| crystal | space group | measured | method | CBM effective mass [m₀] |
|---|---|---|---|---|
| Y2Cs2Te3Se | P3m1, No. 156 | - | r²SCAN+rVV10 | 0.50 |
| C15H17FN2O5 | P2_1, No. 4 | - | r²SCAN+rVV10 | 10.00 |
| Hf2LiN3 | Cmcm, No. 63 | - | r²SCAN | 0.30 |
| KPdF4 | Cmcm | - | r²SCAN | 1.20 |
| Ga2AsS4 | P4/nnc | - | r²SCAN | 3.20 |
| KCdAu3(CN)6 | P312 | - | r²SCAN | 0.40 |
| titanium disulfide (TiS2) | I4/m, No. 87 | TiS2 (C6 (CdI2 type), P-3m1): electron mass = 1.5 m_e (9e+20 carriers per cm³, 298 K, n-type, slightly Ti-rich) | r²SCAN | 0.80 |
| CsCmTe2 | R-3m | - | r²SCAN+rVV10 | 0.53 |
| FrAsP2O8 | P-3, No. 147 | - | r²SCAN | 1.30 |
| lanthanum borate (LaBO3) | R3m, No. 160 | - | r²SCAN | 2.70 |
| Mg30MnTiO32 | P4/mmm | - | r²SCAN+U | 0.37 |
| IrY2O6 | P4_2/mnm, No. 136 | - | r²SCAN | 2.70 |
| AlVO3 | Pnma | - | r²SCAN+U | 2.50 |
| BaZn3ScGaO7 | P63mc | - | r²SCAN | 0.36 |
| RbMgBr3 | P63/mmc | - | r²SCAN+rVV10 | 0.32 |
| AlScLa2S6 | P2_1/c, No. 14 | - | r²SCAN | 1.20 |
| UY2K3Se6 | C2/m, No. 12 | - | r²SCAN+rVV10 | 0.49 |
| ZnCaKBr5 | C2/c, No. 15 | - | r²SCAN+rVV10 | 0.42 |
| Pu3LiNa4O12 | Im-3m, No. 229 | - | r²SCAN | 1.70 |
| Ag3K2FrAs2 | R-3m, No. 166 | - | r²SCAN+rVV10 | 0.26 |
| silver indium sulfide (AgInS2) | R3m, No. 160 | - | r²SCAN | 0.14 |
| VSn2Br6 | P2_1/c, No. 14 | - | r²SCAN+U+rVV10 | 0.72 |
| ZnSrBaAs2 | Cmc2_1, No. 36 | - | r²SCAN+rVV10 | 0.26 |
| Sn3RaS4 | Pm, No. 6 | - | r²SCAN+rVV10 | 0.35 |